| compound | space group | case | theory | remark | result |
|---|---|---|---|---|---|
| B at a (101̄3)[12̄10] STGB in hcp Ru | - | interstitial, 2.25 solute atoms/nm² | PBEsol + Landauer transport | the same calculation in r2SCAN missed its lab check on pure metals' clean boundaries; may not be converged | segregation-induced change in GB specific resistance 0.031 fΩ m²; specific resistance 0.351 fΩ m²; average reflection probability R 38.0 %; area-normalized Landauer conductance 1.083 ×10¹⁵ S/m² |
| aqueous Ti–N bond cleavage by HF and H₃O⁺ in the Ti(OH)₃-NHTi(OH)₃ cluster model of an oxidized titanium nitride surface | - | pathway with the new ligand coordinating to the metal first, 3 additional explicit waters, preformed etchant complex at 1 mol/L | PBE0-D3(BJ)/SMD//B3LYP-D4 | this method missed its lab check; the metal has fewer neighbors than in many solids, so may react far more easily than its film; the metal may hold too few waters; ωB97M-V's barriers on metals are below measured ones; forms with a further bridge, which can be much lower, were left out | effective activation Gibbs energy at 25 °C (maximum rise above the lowest preceding minimum, reactants included) 18.7 kJ/mol; log10 of the per-bond transition state theory rate in s⁻¹ at 25 °C with 1 M preformed etchant complex 9.5 |
| the product complex of the gas-phase reaction Si(OCH3)3(CH2CH2CH3) + B(OH)(OSiH3)2 → Si(OCH3)2(CH2CH2CH3)(OB(OSiH3)2) + CH3OH | - | singlet; second reactant: a molecular model of boron's hydroxyl; surface modeled: silica | ωB97X-D3(BJ) | - | d(Si–O) for the bond broken by the reaction 3.57 Å; bond order (Mayer) of the Si–O bond broken on going from reactants to products 0.00; d(H–O) for the bond broken by the reaction 2.65 Å; bond order (Mayer) of the H–O bond broken on going from reactants to products 0.00; distance between the Si and O atoms that become bonded in the reaction 1.64 Å; Si-O Mayer bond order (bond formed by the reaction) 1.12 |
| reaction Ni(dmap)2(g) + 2 SiH4(g) → NiSi2(s) + CH3N(CH3)CH2C(CH3)O(g) + CH3CHCH2(g) + CH3NCH2(g) + 4 H2(g) + H2O(g) | - | dmap: 1-dimethylamino-2-propoxide | CCSD(T) with measured sublimation enthalpies and rev-vdW-DF2's formation energy of the solid | - | ΔrH(298 K) 0.19 eV |
| gas-phase dissociation SiMe3(SMe)⁺ → SiMe2(SMe) + CH3⁺ | - | - | ωB97M-V//ωB97X-D3(BJ) | not checked against measurements | dissociation energy D_0 5.34 eV |
| W_i within the layer of freestanding monolayer WSe₂ (2H phase) under a biaxial tensile strain of 4% | - | - | HSE | such sites, shapes and spins missed their lab check | net spin magnetic moment (q = +1) 1 μ_B; net spin magnetic moment (q = 0) 0.0 μ_B |
| gas-phase reaction SF6 → SF5 + F | - | - | a collision-limit estimate on PBE0-D3(BJ) | not checked against measurements | upper-limit estimate of log10(k∞ / s⁻¹) at T = 200 °C -25.8; upper-limit estimate of log10(k∞ / s⁻¹) at T = 300 °C -17.9; upper-limit estimate of log10(k∞ / s⁻¹) at T = 400 °C -12.4 |
| InGaZnO₄ with an amorphous structure | - | O atom (bonded to 2 Ga and 1 Zn; 3.31 Å from the defect) at interstitial H (charge +1; as a hydroxyl; nearest metals Ga at 2.4 Å, Ga at 2.5 Å, In at 2.5 Å, In at 2.6 Å and Zn at 3.3 Å) | HSE06 on r2SCAN geometries | such values missed their lab check; a learned potential made the glass | nuclear quadrupole coupling constant C_Q of ¹⁷O 5.83 MHz |
| α-quartz SiO2(0001) with 9.7 geminal silanols per nm², then modified (added HF: 0.7 per nm²) | - | recoil ejection of F from the surface, PKA: F with 1 F–Si bond to the surface, depth from topmost atom: 2.44 Å, E_PKA = 10.22 eV, direction: outward normal, cell: 1.44 nm², temperature: 0 K, one trajectory | r2SCAN molecular dynamics | - | normal component of the F kinetic energy after 57.2 fs 1.59 eV; normal component of the F kinetic energy after 70.7 fs 1.38 eV |
| reaction Sc(acac)2* + H* → Sc(acac)* + Hacac* on Sc/Si-terminated ScSi(010) (axes c < a < b) | - | Hacac: acetylacetone (enol), acac: acetylacetonate | optB88-vdW//rev-vdW-DF2 | the same calculation in rev-vdW-DF2 missed its lab check; the program warned about an electronic state; the saddle is only one stage's, and another may be higher; DFT didn't follow the whole path | activation energy relative to the separately adsorbed reactants 3.20 eV |
| wurtzite ZnO | P63mc | vacancy of O, net spin 0 μB at charge +2 and 1 μB at charge +1 | r2SCAN + one-dimensional multiphonon theory with HSE06 coupling | one charge is never the lowest (negative U); from an extrapolated curve; near or past the s-wave limit, so it only shows fast capture; such values missed their lab check badly, and real capture can be far faster | electron-capture cross section of the +2 charge state at 300 K, direct multiphonon process 2e-13 cm² |
| Zr₂InC MAX phase | - | geometry optimized at the r²SCAN level | HSE | - | areal ballistic conductance for transport normal to the (0001) plane 0.134 ×10¹⁵ S/m²; areal ballistic conductance for transport normal to the (101̄0) plane 0.417 ×10¹⁵ S/m²; areal ballistic conductance for transport normal to the (112̄0) plane 0.395 ×10¹⁵ S/m²; areal ballistic conductance for transport normal to the (101̄1) plane 0.412 ×10¹⁵ S/m² |
| monoclinic HfO₂ | #14 | substitutional mercury on the hafnium site, net spin moment: 1 μB for charge -1, 0 μB for charge -2 | HISS | such values missed their lab check | vertical emission energy for radiative electron capture at charge state -1 3.63 eV; vertical excitation energy from the defect level to the CBM, initial charge state -2 5.68 eV |
| gas-phase reaction CoH(CO)4 → Co(CO)4 + H | - | - | a collision-limit estimate on r2SCAN-D4//PBE0-D3(BJ) | not checked against measurements | upper-limit estimate of log10(k∞ / s⁻¹) at T = 200 °C -12.1; upper-limit estimate of log10(k∞ / s⁻¹) at T = 300 °C -7.0; upper-limit estimate of log10(k∞ / s⁻¹) at T = 400 °C -3.4 |
| an O vacancy holding two H in amorphous In2O3 | - | mean over sites, Fermi level at the conduction band minimum, against ½O2 and ½H2 | HSE | a learned potential made the glass; not checked against measurements | formation energy in charge state +2 1.46 eV; formation energy in charge state 0 3.87 eV |
| SiI on Cu(111) | - | - | r2SCAN+rVV10//rev-vdW-DF2 | the same calculation in rev-vdW-DF2 missed its lab check | reaction energy to form it from the gases SiH₄, HI and H₂ -1.25 eV |
| SiH3OC(CH3)(CHC(CH3)(O)) adsorbed on Rh(211) | - | - | detailed balance with unit sticking on optB88-vdW//rev-vdW-DF2 | the same calculation in rev-vdW-DF2 missed its lab check on binding energies; a lower, chelated state may have been missed | desorption rate constant at 200 °C, log10(k/s⁻¹) -6.8; desorption rate constant at 300 °C, log10(k/s⁻¹) -2.4; desorption rate constant at 400 °C, log10(k/s⁻¹) 0.7 |
| the aqueous cleavage of the Si-O bond of Si(CH3)3-OSi(OH)3 (a cluster model of a silylated oxide or low-k film) by H2O2 (keeping its O-O bond) | - | 3 further explicit waters, etchant at 1 mol/L, associative path | ωB97M-V/C-PCM//B3LYP-D4 | this method missed its lab check | free energy of the pre-reaction complex with respect to the isolated reactants at 25 °C 19.2 kJ/mol; relative Gibbs energy of the intermediate adduct (25 °C, separated reactants taken as zero) 152.8 kJ/mol; Gibbs free energy of the product complex relative to the separated reactants at 25 °C 38.5 kJ/mol |
| zinc-blende BP | - | nickel interstitial, electrically neutral, 1x10^20 defects/cc | r2SCAN + T-matrix and Boltzmann transport | this method missed its lab check | lattice thermal conductivity at 300 K with defect scattering from force-constant changes only (defect mass neglected) 233 W m⁻¹ K⁻¹ |
| isolated neutral N–Bi atom pair | - | head-on impact, CM-frame energies, lowest electronic state obtained | scalar-relativistic CCSD(T) | not checked against measurements | apsis of the collision at 1000 eV 0.492 Å; apsis of the collision at 3000 eV 0.3273 Å |
| cubic SiC | #216 | pure shear stress on the (111) plane in the [1̄1̄2] direction | r²SCAN | - | τ_true(γ = 1.4%) 2.37 GPa; τ_true(γ = 3.5%) 6.15 GPa; τ_true(γ = 7%) 12.9 GPa; τ_true(γ = 10.5%) 20.1 GPa; τ_true(γ = 14%) 27.5 GPa; τ_true(γ = 17.5%) 35.0 GPa |
| gaseous SiI(NMe2) | - | name: (dimethylamido)iodosilicon | binary-encounter-Bethe (BEB) theory on Hartree-Fock orbitals with an ωB97M-V threshold | not checked against measurements | ⟨σ_ion v⟩ for Maxwellian electrons at kT_e = 2 eV 8.6e-16 m³/s; ⟨σ_ion v⟩ for Maxwellian electrons at kT_e = 3 eV 5.6e-15 m³/s; ⟨σ_ion v⟩ for Maxwellian electrons at kT_e = 5 eV 3e-14 m³/s; ⟨σ_ion v⟩ for Maxwellian electrons at kT_e = 10 eV 1.3e-13 m³/s |
| the reaction Ta((CH3)3CN)(N(CH3)2)3(NH)* + H* → Ta((CH3)3CN)(N(CH3)2)2(NH)* + HN(CH3)2* on N-terminated ε-TaN(10-11) | - | - | r2SCAN+rVV10//rev-vdW-DF2 | the same calculation in rev-vdW-DF2 missed its lab check; a much lower path may exist | activation energy relative to the separately adsorbed reactants 2.67 eV |
| gaseous RuCl3Br⁺ | - | doublet, cation of: bromotrichlororuthenium | ωB97X-D3(BJ) | - | center–ligand internuclear distance R(Ru–Cl) 2.114 Å; R_Ru–Br 2.249 Å; smallest ∠(Br–Ru–Cl) 107 °; widest angle at ruthenium between Ru–Br and Ru–Cl bonds 108 °; min ∠Cl-Ru-Cl 108 °; largest Cl–Ru–Cl bond angle 113 ° |
| clean Co(0001) surface | - | reaction Hf(NMe2)4 → C8H23HfN4* + H* (by C-H scission; Hf(NMe2)4 = tetrakis(dimethylamido)hafnium) at a full inhibitor layer of 3-hexyne (bound by hexyne → C6H9* + ½ H2; 3.4 per nm²), simulation cell cross-section 1.47 nm² | optB88-vdW//r2SCAN+rVV10 | not checked against measurements; a product has no bond to the surface, and might desorb | ΔEr for forming the adsorbed products from the non-interacting reactants 0.26 eV |
| La_Mo in free-standing monolayer 2H-MoS₂ | - | - | r2SCAN+rVV10 | a lower bound, as the guest's own compounds aren't counted; not checked against measurements | formation energy when neutral (Mo-rich, with La from double-hcp La) 2.39 eV; formation energy when neutral (S-rich, with La from double-hcp La) -0.39 eV |
| bare TiN(100) | - | bis(ethylbenzene)molybdenum adsorbed on a full inhibitor layer of aniline (bound by aniline → C6H6N* + ½ H2; 4.5 per nm²), 1.78 nm² cell | transition-state theory on rev-vdW-DF2//r2SCAN+rVV10 | not checked against measurements; a structure isn't fully relaxed; with estimated vibrations | log10[k_des,mol (s⁻¹)] at 150 °C 12.2 |
| gas-phase reaction GaMe2(CF3) → GaMe2 + CF3 | - | - | ωB97M-V//PBE0-D3(BJ) | not checked against measurements | bond dissociation enthalpy (BDE) at 298 K 325.1 kJ/mol; Gibbs free energy of reaction at 298 K and 1 bar 280 kJ/mol; Gibbs free energy of reaction at 500 K and 1 bar 247 kJ/mol; Gibbs free energy of reaction at 700 K and 1 bar 215 kJ/mol |
| the aqueous equilibrium [FeCl(H2O)5]⁺ ⇌ [FeCl(OH)(H2O)4] + H⁺ | - | - | PBE0-D3(BJ)/SMD//B3LYP-D4 with 12 explicit outer waters | the same calculation in ωB97M-V/SMD missed its lab check; the method's mean absolute error on like measurements is 2.2 log units | acid ionization constant (pK_a) at 25 °C 6.8 |
| gaseous RhHF2 | - | - | ωB97M(2)//PBE0-D3(BJ) | - | open-shell broken-symmetry singlet energy relative to the triplet 31.1 kJ/mol |
| Y adatom on a free-standing 1H-MoS₂ monolayer containing a single top-layer S vacancy | - | - | r2SCAN+rVV10 | not checked against measurements | through-layer migration barrier for an atom landing on the upper face, relative to its landing site 7.01 eV; permeation barrier through the sheet from the lower side, relative to the adsorption site where the atom lands 4.63 eV |
| C at the Mo(110)/TiN(111) coincidence interface with Ti-terminated TiN | - | interfacial solute density of one atom per 0.98 nm², 14:13 surface cells in coincidence at 0.8°, TiN side strained by 0.2% and -2.7% | RPBE | the same calculation in r2SCAN missed its lab check; an idealized interface, with no sites tried inside the TiN | change in Griffith work of interfacial separation per solute atom (Rice-Wang, negative if embrittling), solute on the TiN fracture surface 0.69 eV |